First-principles data

- amorphous In-Ga-Zn oxide (In:Ga:Zn = 2:1:2), O atom (bonded to 2 In, 1 Ga and 1 Zn; 2.64 Å from the defect) at an O vacancy (charge 0; the missing O was bonded to 2 In and 2 Ga; nearest metals In at 1.9 Å, Ga at 2.1 Å, Ga at 2.2 Å, In at 2.4 Å and Zn at 2.9 Å): HSE06 on r2SCAN geometries (remark: such values missed their lab check; a learned potential made the glass; it may ionize in a larger cell; the sign means little, as η is near 1) quadrupole coupling C_Q of ¹⁷O 2.09 MHz
- amorphous Ga-Zn-O with Ga:Zn = 5:1, O atom (bonded to 3 Ga; 3.02 Å from the defect) at an O vacancy holding one H (charge -1; as H on metal; the missing O was bonded to 2 Ga and 1 Zn; nearest metals Ga at 1.6 Å, Ga at 1.6 Å, Zn at 2.3 Å, Ga at 2.9 Å and Ga at 3.1 Å): r2SCAN (remark: such values missed their lab check; a learned potential made the glass; metals trap two of the electrons) quadrupole coupling C_Q of ¹⁷O 6.08 MHz, field-gradient asymmetry η 0.37
- amorphous In-Zn-O with In:Zn = 1:2, O atom (bonded to 2 In and 2 Zn; 3.24 Å from the defect) at an O vacancy holding two H (charge 0; as two H on metals; the missing O was bonded to 2 In and 2 Zn; nearest metals Zn at 1.9 Å, In at 2.4 Å, Zn at 2.6 Å, In at 2.8 Å and Zn at 3.0 Å): r2SCAN (remark: such values missed their lab check; a learned potential made the glass) quadrupole coupling C_Q of ¹⁷O 1.93 MHz, field-gradient asymmetry η 0.30
- amorphous In-Ga-O with In:Ga = 1:2, O atom (bonded to 3 Ga; 3.35 Å from the defect) at interstitial H (charge +1; as a hydroxyl; nearest metals Ga at 2.5 Å, Ga at 2.6 Å, Ga at 2.8 Å, Ga at 2.9 Å and In at 3.1 Å): LAK on r2SCAN geometries (remark: such values missed their lab check; a learned potential made the glass; includes a lasting rearrangement of the glass) quadrupole coupling C_Q of ¹⁷O 5.18 MHz